{"compound": "the gas-phase reaction GeH3Me → GeH3 + Me", "method": "a collision-limit estimate on CCSD(T)//PBE0-D3(BJ)", "remark": "not checked against measurements", "log10 of an upper bound on the high-pressure rate constant in s⁻¹ at 200 °C": -18.0, "log10 of an upper bound on the high-pressure rate constant in s⁻¹ at 300 °C": -11.7, "log10 of an upper bound on the high-pressure rate constant in s⁻¹ at 400 °C": -7.2}
{"compound": "Ti(011̄9) surface", "space_group": "P6₃/mmc", "system": "unreconstructed, vicinal to (0001)", "observed": "Ti (phase not stated): mean surface energy 1.7 J/m² (high temperature, printed temperature unit doubtful)", "method": "RPBE on rescaled PBEsol geometries", "remark": "not checked against measurements", "γ_surf [J m-2]": 1.9}
{"compound": "interstitial N at the coherent interface of C54 TiSi2(001) with O-terminated α-quartz SiO2(0001)", "system": "one solute atom per 0.59 nm², matched at 1:1 surface cells, rotated by 0.1°, SiO2 strained by -2.9% and -3.4%, with a the shortest axis and c the longest", "method": "r2SCAN meta-GGA", "remark": "not checked against measurements; an idealized interface, with no sites tried inside the SiO2", "segregation energy of the most favorable segregation site, with respect to an interstitial site in bulk TiSi₂ (negative for binding) [eV]": -2.41}
{"compound": "H/Si(111) surface, H-covered everywhere but the reaction site", "system": "reaction Ga(CH3)3(g) → Ga(CH3)2* + CH3* (dissociative adsorption) at two neighbouring top atoms (bare Si and bare Si), 1.15 nm² cell", "method": "rev-vdW-DF2//r2SCAN+rVV10", "remark": "not checked against measurements", "adsorption energy before reaction (negative if bound) [eV]": -0.68, "E_rxn (product vs. separated reactants) [eV]": -3.04}
{"compound": "I4/mmm Pt2Si(112) under a thin melt-quenched Al2O3 layer", "system": "layer of 51 atoms per nm², mean of 2 samples, 137 Å² surface cell", "method": "PBEsol with spin–orbit coupling + Boltzmann transport", "remark": "the same calculation in r2SCAN missed its lab check on pure metals; a learned potential made the layer", "diffusivity of surface scattering, 1 - p (0 if perfectly specular)": 0.866, "dρ/d(1/t) per surface in the thick-film limit, averaged over transport directions [μΩ cm nm]": 26.98, "thickness-normalised excess resistivity Δρ·d for one surface of a thick film, current in the [111̄] direction [μΩ cm nm]": 25.67, "thickness-normalised excess resistivity Δρ·d for one surface of a thick film, current in the [11̄0] direction [μΩ cm nm]": 28.33}
{"compound": "ZrO₂, tetragonal, S.G. P42/nmc, cation sites 6.25% Ga and 6.25% Ta", "system": "stress-free, one quasi-random Zr28Ga2Ta2O64 cell", "method": "HSE06 hybrid DFT", "remark": "not checked against measurements; the tetragonal cell is distorted, and is tetragonal only on average; the cell is held, and may deform if free", "average high-frequency dielectric constant ε∞": 4.66}
{"compound": "gas-phase reaction CaCl2 → CaCl + Cl", "method": "r2SCAN-D4//PBE0-D3(BJ)", "remark": "not checked against measurements", "bond dissociation enthalpy (BDE) at 298 K [kJ mol⁻¹]": 487.6}
{"compound": "gaseous Si(tBu)4", "method": "PBE0-D3(BJ)", "Si-L bond length (L bound through C) [angstrom]": 1.960, "IAO partial charge of the central Si atom [e]": 0.97, "Q_Bader of the central Si [e]": 2.67}
{"compound": "vacant O site at the 180° domain wall lying in the (010) plane of the polar o-phase (Pca2₁) of HfO₂", "system": "with the tetragonal pattern reversed and the polar layers in register, which is locally Pbca, charge +2, defect at (0.25, 0.25, 0.25) of the non-polar parent's cell, 4-fold O site, one defect per 53 Å² of wall, wall moving with oxygen crossing the cation plane", "method": "r2SCAN+rVV10", "remark": "not checked against measurements", "pristine-wall migration barrier for the same area of wall [eV]": 0.826}
{"compound": "amorphous mixed oxide of indium, gallium and zinc in the atomic proportions 1:3:2", "system": "Zn atom (bonded to 4 O at 1.91 to 2.14 Å), defect-free, quenched sample 5", "method": "r2SCAN meta-GGA", "remark": "such values missed their lab check; a learned potential made the glass", "⁶⁷Zn quadrupole coupling C_Q (eQV_zz/h) [MHz]": 30.1, "quadrupole asymmetry parameter η": 0.14}
{"compound": "amorphous In-Ga-Zn oxide (In:Ga:Zn = 4:2:3)", "system": "O atom (bonded to 4 In; 2.54 Å from the defect) at interstitial H (charge -1; as H on metal; nearest metals Zn at 1.7 Å, In at 2.0 Å, Ga at 2.5 Å, Zn at 3.0 Å and In at 3.1 Å)", "method": "LAK on r2SCAN geometries", "remark": "such values missed their lab check; a learned potential made the glass; usually not the lowest form at this charge; includes a lasting rearrangement of the glass", "C_Q(¹⁷O) [MHz]": 2.00}
{"compound": "amorphous Ta2O5 with 4.7 OH per nm²", "system": "reaction Ru(tmm)(CO)3 → Ru(tmm)(CO)2* + CO (Ru(tmm)(CO)3 = tricarbonyl(trimethylenemethane)ruthenium), 1.27 nm² cell, gas at 10 Pa", "method": "transition-state theory on optB88-vdW//r2SCAN+rVV10", "remark": "r2SCAN+rVV10 missed its lab check on sticking probabilities; one patch of a glass that a learned potential made; the slab has a lower form", "Arrhenius activation energy of the reaction from the adsorbed state at 250 °C [eV]": 1.58, "lg(k/s⁻¹) for the reaction starting from the adsorbed state, 250 °C": -2.5, "log kb (base 10, backward reaction, s⁻¹) at 250 °C": 7.9, "log10 of the reactive sticking coefficient at 250 °C": -10.8}
{"compound": "surface reaction CH₃C(CH₃)C(CH₃)CH₃_ads → CH₃C(CH₂)C(CH₃)CH₃_ads + H_ads on single-crystal Ru(101̄1)", "method": "RPBE//rev-vdW-DF2", "remark": "the reactant is unbound in this method, so this means little", "activation barrier relative to the adsorbed reactant [eV]": 0.48}
{"compound": "isolated neutral Tl–Bi atom pair", "system": "lowest electronic state found, head-on collision, by centre-of-mass energy", "method": "scalar-relativistic r2SCAN", "remark": "not checked against measurements", "distance of closest approach r0 at E = 300 eV [angstrom]": 1.087, "distance of closest approach r0 at E = 1000 eV [angstrom]": 0.824, "distance of closest approach r0 at E = 3000 eV [angstrom]": 0.614}
{"compound": "self-localized holes in the peroxide configuration (q = +2) in an amorphous In-Ga-O network with 2 In to every 1 Ga", "system": "on atoms within a few Å of an O site at the top of the valence band, originally bonded to Ga at 1.94 Å, In at 2.14 Å, In at 2.14 Å", "method": "HISS", "remark": "a learned potential made the glass; not checked against measurements, and a related check on crystals missed; a single hole may be bound too weakly; one site in one model", "correlation energy U including structural relaxation [eV]": -0.94}
{"compound": "reduced-density amorphous InGaZnO₄ (ρ = 5.53 g cm⁻³)", "system": "In atom (bonded to 5 O; to 6 O without the defect; 2.64 Å from the defect) at an O vacancy (charge +2; the missing O was bonded to 2 In, 1 Ga and 1 Zn; nearest metals Ga at 2.2 Å, In at 2.3 Å, In at 2.6 Å, Zn at 3.7 Å and Zn at 3.7 Å)", "method": "HSE06 on r2SCAN geometries", "remark": "such values missed their lab check, which had only other elements; a learned potential made the glass; includes a lasting rearrangement of the glass", "C_Q(¹¹⁵In) [MHz]": -164}
{"compound": "PtAl₂(3 3 1) surface", "space_group": "Fm3̄m", "system": "outer planes as cut: Al/Al/Pt/Al at depths of 0.0/0.7/1.0/1.4 Å", "method": "rev-vdW-DF2", "remark": "not checked against measurements; the surface reconstructs far from this termination", "workfunction [eV]": 4.3}
{"compound": "a-Al₂O₃ (7.2 OH/nm²)", "system": "inhibitor layer of trimethoxy(phenyl)silane (bound by SiPh(OMe)3 + H* → SiC8H11O2* + CH4O), 1.11 nm² cell", "method": "r2SCAN+rVV10", "remark": "this method missed its lab check on layers' densities and losses; one patch of a glass that a learned potential made; sensitive to the site; the full layer is bonded otherwise than a lone molecule; the slab has a lower form", "saturation packing density, limited by available sites or by a loss of over 1.2 eV in energy gain relative to the first molecule [molecules per nm²]": 2.7}
{"compound": "the reaction BCl3* → BCl2* + Cl* on W(110)", "method": "rev-vdW-DF2", "remark": "this method missed its lab check", "activation barrier relative to the adsorbed reactant [eV]": 0.11, "transition-state energy referenced to the vapor-phase reactant [eV]": -1.98}
{"compound": "gas-phase reaction Si(OCH3)3(CH2CH2CH3) + SiF(OSiH3)3 → SiF(OCH3)2(CH2CH2CH3) + Si(OCH3)(OSiH3)3", "system": "second reactant: a molecular model of a fluoride; surface modeled: silica", "method": "PBE0-D3(BJ)//ωB97X-D3(BJ)", "remark": "not checked against measurements; part of the path wasn't followed, so the barrier may be higher", "Δ‡H at 298 K (singlet PES, referenced to separated reactants) [kJ mol⁻¹]": 62.2}
{"compound": "gaseous NiS", "system": "name: nickel monosulfide", "method": "binary-encounter-Bethe (BEB) theory on Hartree-Fock orbitals with an ωB97M-V threshold", "remark": "not checked against measurements; Hartree-Fock's electronic state may differ from DFT's", "10 eV total electron ionisation (EI) cross-section [Å²]": 0.198, "12 eV total electron ionisation (EI) cross-section [Å²]": 0.729, "15 eV total electron ionisation (EI) cross-section [Å²]": 1.88, "20 eV total electron ionisation (EI) cross-section [Å²]": 3.35, "30 eV total electron ionisation (EI) cross-section [Å²]": 5.15, "50 eV total electron ionisation (EI) cross-section [Å²]": 6.40}
{"compound": "an isolated pair of neutral Br and Te atoms", "system": "lowest electronic state found, spin-unrestricted", "method": "scalar-relativistic r2SCAN", "⟨S²⟩(R = 2.2 Å)": 0.76, "⟨S²⟩(R = 2.4 Å)": 0.76}
{"compound": "S at the Rh(111)/TiN(111) coincidence interface with Ti-terminated TiN", "system": "one solute atom per 1.00 nm², matched at 16:13 surface cells, rotated by 13.9°, TiN strained by -0.4% and -0.4%", "method": "RPBE", "remark": "not checked against measurements; an idealized interface, with no sites tried inside the TiN", "min E_seg vs. substitutional solute in bulk Rh (E_seg < 0: segregation favored) [eV]": -0.65}
{"compound": "clean AlN(101̄0) slab", "system": "etch step *NH2 + *NH → *N + NH3(g) (NH3 forming from NH2 and a neighbouring NH; once the site has reacted with 3 HCl), 0.93 nm² cell", "method": "r2SCAN+rVV10", "remark": "not checked against measurements; a better way to the gas may need less", "energy of the desorbed gaseous product relative to its adsorbed state [eV]": 1.65}
{"compound": "aqueous conversion of [Fe(C7H3NO4)(H2O)3]⁺ (distorted octahedral, sextet, ligand bound by 2 carboxyl O and 1 ring N) to [Fe(C7H3NO4)(H2O)4]⁺ (pentagonal bipyramidal, sextet, ligand bound by 2 carboxyl O and 1 ring N)", "system": "balanced by liquid water; ligand, in any protonation state: dipicolinate", "method": "ωB97M-V/SMD//B3LYP-D4 with no outer waters", "remark": "not checked against measurements", "ΔG° at 25 °C [kJ mol⁻¹]": 9.9}
{"compound": "GaP", "system": "Mg_Ga, charge -1, no free-carrier scattering, 1e20 defects/cm³", "method": "PBEsol (partly with r2SCAN force constants) + T-matrix and Boltzmann transport", "remark": "the same calculation in r2SCAN missed its lab check on dopants that give free carriers; the defect's scattering is probably a little low", "κph at T = 200 K [W/(m·K)]": 76.0, "κph at T = 400 K [W/(m·K)]": 40.5, "κph at T = 600 K [W/(m·K)]": 27.4}
{"compound": "a regular Si-O bond near the interface of SiO2 on Si0.5Ge0.5(001) strained to Si", "system": "0.6 Å into the Si0.5Ge0.5 from interface 1, total charge 0, reaction: Si-O + H2 → Si-H + H-O", "method": "HISS", "remark": "one path at one site in one model; not checked against measurements", "transition-state energy, ETS, with the bare neutral site and H₂ in the gas phase as the energy zero [eV]": 2.70, "formation energy of the final state from the neutral site and gas-phase H₂ [eV]": 1.84}
{"compound": "amorphous In-Ga-O with In:Ga = 1:2", "system": "In atom (bonded to 5 O; 3.88 Å from the defect) at an O vacancy holding one H (charge +1; as H on metal; the missing O was bonded to 4 Ga; nearest metals Ga at 1.8 Å, Ga at 2.0 Å, Ga at 2.2 Å, Ga at 2.2 Å and Ga at 3.3 Å)", "method": "r2SCAN meta-GGA", "remark": "such values missed their lab check, which had only other elements; a learned potential made the glass", "C_Q(¹¹⁵In) [MHz]": -245, "quadrupole asymmetry parameter η": 0.38}
{"compound": "aqueous-phase reaction [Si(OH)₃(BH₃)]⁻ + H₂O₂ → [Si(OH)₃(OBH₃)]⁻ + H₂O", "system": "undissociated molecules at 1 mol/L in pure water, no explicit solvent", "method": "ωB97M-V/C-PCM//B3LYP-D4", "remark": "checked against only a few measurements", "Gibbs free energy of reaction at 25 °C [kJ mol⁻¹]": -484.6}
{"compound": "the aqueous cleavage of the Sc-O bond of ScF2(H2O)-OSc(OH)2(H2O) (a cluster model of Sc2O3) by water", "system": "3 further explicit waters, in pure water, hydrolysis", "method": "ωB97M-V/C-PCM//B3LYP-D4", "remark": "this method missed its lab check; the change with temperature is unreliable; the metal has fewer neighbors than in many solids, so may react far more easily than its film; the metal may hold too few waters; ωB97M-V's barriers on metals are below measured ones; forms with a further bridge, which can be much lower, were left out", "common logarithm of the transition-state theory (TST) rate per bond per second in pure water at 80 °C": 3.8, "common logarithm of the transition-state theory (TST) rate per bond per second in pure water at 160 °C": 5.3}
{"compound": "polar Pca2₁ phase of ZrO₂ with 6.25 cat.% Zn and compensating vacancies on 3.12% of O sites", "system": "stress-free, one quasi-random Zr30Zn2O62 cell", "method": "r2SCAN+rVV10", "remark": "not checked against measurements", "VRH bulk modulus [GPa]": 197, "modulus of rigidity (Hill average) [GPa]": 88}
{"compound": "second transition state in the aqueous cleavage of the Si-O bond of Si(OSiH3)(CH3)2-OSiH3 (a cluster model of a low-k organosilicate) by OH⁻", "system": "3 further explicit waters, etchant at 1 mol/L, associative path; at this point: Si-O breaks", "method": "ωB97M-V/SMD//B3LYP-D4", "Wiberg bond order between the central Si and the leaving O": 0.23, "intrinsic atomic orbital (IAO) charge on the Si center [e]": 1.65, "q_IAO(leaving O) [e]": -1.05}